| Formula | Case | Functional | Remark | Result |
|---|---|---|---|---|
| a-SiO₂ with OH:Si = 1:6 (Si₃₆O₇₅H₆ cell) | reaction Si-OH + HBr → Si-Br + H2O of one molecule with one Si-OH bond, single site chosen for a low-energy product: bond length 1.62 Å, Si under attack bound to 4 O, departing O bound to 1 H and 1 Si with a bond angle of 118° | r2SCAN+rVV10 | this method missed its lab check on reaction energies; the glass is a bond-switching model | free energy of reaction (each gas at 1 bar, with the by-product removed to the gas, 25 °C) 0.24 eV; free energy of reaction (each gas at 1 bar, with the by-product removed to the gas, 400 °C) 0.22 eV; free energy of reaction (each gas at 1 bar, with the by-product removed to the gas, 900 °C) 0.20 eV |
| amorphous-phase Ga₂O₃ | reaction Ga-O + H2S → Ga-SH + H-O of one molecule with one Ga-O bond, at one 1.79 Å bond selected for low transition-state and product energies, attacked Ga coordinated by 4 O, leaving O by 2 Ga, Ga–O–Ga angle 103° | r2SCAN+rVV10 | this method missed its lab check on reaction energies; a learned potential made the glass; other bonds change too; the search is unsure in glasses with a metal; the molecule falls apart with next to no barrier; the attacked bond doesn't fully break | free energy of reaction (each gas at 1 bar, 25 °C) -0.48 eV; free energy of reaction (each gas at 1 bar, 400 °C) 0.13 eV; free energy of reaction (each gas at 1 bar, 900 °C) 0.91 eV |
| amorphous-phase SnO₂ | reaction Sn-O + HCl → Sn-Cl + H-O of one molecule with one Sn-O bond, single 2.05 Å bond picked for low TS energy, attacked Sn 5-fold coordinated by O, leaving O 3-fold coordinated by Sn with its other bonds at 106° and 126° to this one | r2SCAN+rVV10 | this method missed its lab check on reaction energies; a learned potential made the glass; other bonds change too; the search is unsure in glasses with a metal; the molecule falls apart with no barrier; the attacked bond doesn't fully break | free energy of reaction (each gas at 1 bar, 25 °C) 0.88 eV; free energy of reaction (each gas at 1 bar, 400 °C) 1.50 eV; free energy of reaction (each gas at 1 bar, 900 °C) 2.30 eV |
| hydrogenated amorphous silicon carbide (a-SiC:H, 42 at.% H, Si₄₀C₄₄H₆₀ cell) | reaction Si-C + HCl → Si-Cl + H-C of one molecule with one Si-C bond, one representative site: d(Si–C) = 1.92 Å, attacked Si neighbors 4 C, leaving C neighbors 2 H + 2 Si, ∠Si–C–X = 103°, 109°, 120° from this bond | r2SCAN+rVV10 | this method missed its lab check on reaction energies; the glass is a bond-switching model | free energy of reaction (each gas at 1 bar, 25 °C) 2.33 eV; free energy of reaction (each gas at 1 bar, 400 °C) 2.95 eV; free energy of reaction (each gas at 1 bar, 900 °C) 3.76 eV |
| amorphous-phase Hf₂Si₂O₅N₂ | reaction Hf-O + H2 → Hf-H + H-O of one molecule with one Hf-O bond, at one representative 2.17 Å Hf–O bond, attacked Hf coordinated by 6 O and 1 N, leaving O by 1 Si and 2 Hf at 98° and 121° to that bond | r2SCAN+rVV10 | this method missed its lab check on reaction energies; a learned potential made the glass; other bonds change too; the search is unsure in glasses with a metal; the attacked bond doesn't fully break | free energy of reaction (each gas at 1 bar, 25 °C) 2.31 eV; free energy of reaction (each gas at 1 bar, 400 °C) 2.82 eV; free energy of reaction (each gas at 1 bar, 900 °C) 3.51 eV |
| amorphous-phase As₂Se₃ | reaction As-Se + NH3 → As-NH2 + H-Se of one molecule with one As-Se bond, one representative site, d(As–Se) = 2.41 Å, ∠As–Se–As = 94°, attacked As bound to 3 Se, leaving Se to 2 As | r2SCAN+rVV10 | this method missed its lab check on reaction energies; a learned potential made the glass | free energy of reaction (each gas at 1 bar, 25 °C) 1.63 eV; free energy of reaction (each gas at 1 bar, 400 °C) 2.18 eV; free energy of reaction (each gas at 1 bar, 900 °C) 2.87 eV |
| amorphous Al2SiO5 | reaction Al-O + NH3 → Al-NH2 + H-O of one molecule with one Al-O bond, at one 1.72 Å bond picked for a low transition state and for a low product, with the attacked Al bonded to 4 O, and the leaving O to 2 Al at an angle of 169° to the bond | r2SCAN+rVV10 | this method missed its lab check on reaction energies; a learned potential made the glass; other bonds change too; the search is unsure in glasses with a metal; the attacked bond doesn't fully break | free energy of reaction (each gas at 1 bar, 25 °C) -0.61 eV; free energy of reaction (each gas at 1 bar, 400 °C) 0.05 eV; free energy of reaction (each gas at 1 bar, 900 °C) 0.88 eV |
| amorphous-phase InGaZnO₄ | reaction Ga-O + CH3OH → Ga-OCH3 + H-O of one molecule with one Ga-O bond, single representative site, bond length 2.01 Å, nearest neighbors 5 O for the attacked Ga and 2 Ga and 2 Zn for the leaving O, whose other bonds lie at 89°, 106° and 126° to the breaking bond | r2SCAN+rVV10 | this method missed its lab check on reaction energies; a learned potential made the glass; other bonds change too; the search is unsure in glasses with a metal; the molecule falls apart with no barrier; includes a lasting rearrangement of the glass | free energy of reaction (each gas at 1 bar, 25 °C) 1.98 eV; free energy of reaction (each gas at 1 bar, 400 °C) 2.75 eV; free energy of reaction (each gas at 1 bar, 900 °C) 3.74 eV |
| a-Si:H with C_H = 10 at.% (simulation cell: H₁₂Si₁₀₈) | reaction Si-Si + HCl → Si-Cl + H-Si of one molecule with one Si-Si bond, scission of a representative 2.41 Å Si–Si bond, attacked end attached to 4 Si, leaving end to 4 Si at 90°, 107° and 118° relative to the scissile bond | r2SCAN+rVV10 | this method missed its lab check on reaction energies; a learned potential made the glass; some cells of the glass have a lower form | free energy of reaction (each gas at 1 bar, 25 °C) -0.04 eV; free energy of reaction (each gas at 1 bar, 400 °C) 0.54 eV; free energy of reaction (each gas at 1 bar, 900 °C) 1.29 eV |
| amorphous La2Si2O7 | reaction Si-O + HF → Si-F + H-O of one molecule with one Si-O bond, at one 1.66 Å bond picked as typical, with the attacked Si bonded to 4 O, and the leaving O to 2 Si at an angle of 118° to the bond | r2SCAN+rVV10 | this method missed its lab check on reaction energies; a learned potential made the glass; other bonds change too; the search is unsure in glasses with a metal; the attacked bond doesn't fully break | free energy of reaction (each gas at 1 bar, 25 °C) 0.99 eV; free energy of reaction (each gas at 1 bar, 400 °C) 1.58 eV; free energy of reaction (each gas at 1 bar, 900 °C) 2.34 eV |
| amorphous SiOCN with 11 at.% H (Si₄₀O₄₀N₁₈C₁₀H₁₄ model) | reaction Si-O + CH3OH → Si-OCH3 + H-O of one molecule with one Si-O bond, for one 1.63 Å Si–O bond chosen for its low-energy transition state, attacked Si coordinated by 4 O, leaving O by 2 Si, Si–O–Si angle 144° | r2SCAN+rVV10 | this method missed its lab check on reaction energies; the glass is a bond-switching model | free energy of reaction (each gas at 1 bar, 25 °C) -0.25 eV; free energy of reaction (each gas at 1 bar, 400 °C) 0.41 eV; free energy of reaction (each gas at 1 bar, 900 °C) 1.24 eV |
| amorphous-phase Si₂N₂O | reaction Si-N + CH3OH → Si-OCH3 + H-N of one molecule with one Si-N bond, one bond of length 1.74 Å, chosen for low product energy, between the attacked Si (bound to 1 O and 3 N) and the departing N (bound to 3 Si, at 115° and 121° to the bond) | r2SCAN+rVV10 | this method missed its lab check on reaction energies; a learned potential made the glass; the attacked bond doesn't fully break | free energy of reaction (each gas at 1 bar, 25 °C) -0.17 eV; free energy of reaction (each gas at 1 bar, 400 °C) 0.59 eV; free energy of reaction (each gas at 1 bar, 900 °C) 1.57 eV |
| amorphous-phase SrTiO₃ | reaction Ti-O + H2 → Ti-H + H-O of one molecule with one Ti-O bond, at one 1.98 Å bond between the attacked Ti (bonded to 5 O) and the leaving O (bonded to 3 Ti and 1 Sr, at 96°, 107° and 156° to the bond), selected for its low transition state | r2SCAN+rVV10 | this method missed its lab check on reaction energies; a learned potential made the glass; other bonds change too; the search is unsure in glasses with a metal; reducing the cations instead may be far more favourable; the attacked bond doesn't fully break | free energy of reaction (each gas at 1 bar, 25 °C) 0.76 eV; free energy of reaction (each gas at 1 bar, 400 °C) 1.26 eV; free energy of reaction (each gas at 1 bar, 900 °C) 1.94 eV |
| amorphous GeSe2 | reaction Se-Se + H2 → Se-H + H-Se of one molecule with one Se-Se bond, at one 2.31 Å bond picked for a low transition state and for a low product, with the attacked Se bonded to 1 Se and 1 Ge, and the leaving Se to 1 Se and 1 Ge at an angle of 100° to the bond | r2SCAN+rVV10 | this method missed its lab check on reaction energies; a learned potential made the glass | free energy of reaction (each gas at 1 bar, 25 °C) 0.09 eV; free energy of reaction (each gas at 1 bar, 400 °C) 0.51 eV; free energy of reaction (each gas at 1 bar, 900 °C) 1.07 eV |